Crystal & Space group & observed & Functional & Calculated E$_{gap}$ [eV] \\
\hline
Rb$_{2}$Na$_{3}$InO$_{4}$ (rubidium sodium indium oxide) & Pnnm & - & r2SCAN+rVV10 & 2.58 \\
Al2 Cs1 Sb1 Te2 & P$\bar{4}$m2 & - & DFT-HSE06 & 1.74 \\
Fe1 P1 Se1 & P2$_{1}$/c & - & DFT-HSE06 & 0.95 \\
layered perovskite calcium pyroniobate & P2$_{1}$ & Ca2Nb2O7 (phase not stated): band gap 4.3 eV (powder) & DFT-HSE06 & 4.60 \\
O11 Ta2 Te2 & Imm2 & - & DFT-HSE06 & 4.11 \\
ordered Na$_{0.5}$Li$_{0.5}$CdAlF$_{6}$ & P312 & - & DFT-HSE06 & 7.42 \\
Ba1 H1 Lu1 O2 & P3$_{2}$21 & - & DFT-r2SCAN & 4.36 \\
Ca$_{2}$InNb$_{3}$O$_{10}$ (calcium indium niobium oxide) & P2$_{1}$/m & - & DFT-HSE06 & 1.51 \\
BeSiAs2 & Pna21 & - & r2SCANh & 1.67 \\
BiZnF$_{7}$ (bismuth zinc fluoride) & Pmma & - & DFT-HSE06 & 3.20 \\
Sr6Bi3O & Fmm2 & - & DFT-r2SCAN & 0.40 \\
Cs$_{2}$PdTe$_{2}$ (cesium palladium telluride) & Pmmn & - & DD-r2SCANH with spin-orbit coupling & 1.48 \\